First-principles data

Calculations on WCr5 (space group No. 12) with vdW-DF-cx yield a D(E) averaged from about 0.2 eV below to about 0.2 eV above E_F of 0.707 states/eV per atom. Calculations on the point defect Sn_Al in Ga3AlPAs3 (space group No. 7) (1/4 substitution) with TM (remark: doubtful: it includes the strain energy of another functional's geometry) yield an energy of substitution of 0.95 eV. Calculations on an AgHg2BSe4(1 0 0) slab (space group No. 82) (11.5 Å thick film) with r2SCAN+D4 (remark: doubtful: it includes the strain energy of another functional's geometry) yield a surface energy σ of 0.53 J m-2. With DFT-HSE06, we obtain for Sn substituting for Si (site 2 of 3) in CoSi4 (space group P3121) (1 in 24) a D(E) averaged from about 0.4 eV below to about 0.4 eV above E_F of 0.167 states/eV per atom. With mBEEF, we obtain for an isolated sheet of ScTeSe4 (space group No. 12) (1L) (remark: doubtful: it includes the strain energy of another functional's geometry) a formation energy from the elements of -0.64 eV/atom. Calculations on CrBr2 (space group No. 136) with r2SCAN+rVV10 yield a magnetic moment of 1.33 μB/atom. Calculations on a Rh5Ge2Si(1 0 0) slab (space group No. 55) (13.4 Å thick film) with rev-vdW-DF2 yield a D(E) averaged from about 0.2 eV below to about 0.2 eV above E_F of 0.667 states/eV per atom. Calculations on the point defect La_Sr (16-fold site) in Sr3Ag11 (space group No. 12) (1/6 substitution) with DFT-r2SCAN yield a D(E) averaged from about 0.4 eV below to about 0.4 eV above E_F of 0.346 states/eV per atom.